Simulation summary

Formula	Space group	Functional	Result
tetragonal MgCdSn2As4 (magnesium cadmium tin arsenide)	No. 82	the study of doping limits (r²SCAN+rVV10, against HSE06's band edges)	n-type Fermi-level pinning position below the conduction band edge -0.45 eV; VBM-referenced Fermi energy at the hole-doping limit 0.24 eV
cubic Zr6Tl2O (zirconium thallium oxide)	No. 225	the study of doping limits (r²SCAN, against HSE06's band edges)	n-type Fermi-level pinning position below the conduction band edge -0.45 eV; VBM-referenced Fermi energy at the hole-doping limit -0.18 eV
monoclinic Lu2Zr2O7 (lutetium zirconium oxide)	No. 12	the study of doping limits (r²SCAN, against HSE06's band edges)	n-type Fermi-level pinning position below the conduction band edge 0.57 eV; VBM-referenced Fermi energy at the hole-doping limit 2.25 eV
tetragonal AgCuIn2Se4 (silver copper indium selenide)	No. 82	the study of doping limits (r²SCAN+rVV10, against HSE06's band edges)	n-type Fermi-level pinning position below the conduction band edge -0.03 eV; VBM-referenced Fermi energy at the hole-doping limit -0.03 eV; lesser of the p-type doping limit above EV and the n-type doping limit below EC -0.03 eV
monoclinic Ba2Zn(PO4)2	No. 12	the study of doping limits (r²SCAN, against HSE06's band edges)	n-type Fermi-level pinning position below the conduction band edge 0.90 eV
orthorhombic rubidium barium phosphate	No. 62	the study of doping limits (r²SCAN, against HSE06's band edges)	n-type Fermi-level pinning position below the conduction band edge 1.69 eV; VBM-referenced Fermi energy at the hole-doping limit 1.35 eV
tetragonal Ga2GeSe	No. 122	the study of doping limits (r²SCAN, against HSE06's band edges)	n-type Fermi-level pinning position below the conduction band edge 0.145 eV; VBM-referenced Fermi energy at the hole-doping limit 0.14 eV
TiSi2O6	C2/c	the study of doping limits (r²SCAN, against HSE06's band edges)	n-type Fermi-level pinning position below the conduction band edge -1.03 eV; VBM-referenced Fermi energy at the hole-doping limit 1.35 eV